fluorinated (-111) facet of m-HfO2 (θ_F = 18.3 nm⁻²), surface Hf atom (bonded to 4 F and 4 O; 2.2 Å below the adsorbate-free surface's top heavy atom) beside intact adsorbed Mo(CO)6, areal coverage of 0.76 per square nanometer | PBEsol ΔSCF on r2SCAN+rVV10 geometries (remark: its lab check passed, but had no case like this; the surface is metastable, as it has a lower form; its calibration, in a metal, may not carry over; a bond of the surface opens; less sure, as electrons probably drifted into a level that the hole pulls down; less sure for a transition metal in a compound) | core-level Hf 4f7/2 binding energy (from the vacuum level of the adsorbate-free surface, calibrated to one measured line) 24.24 eV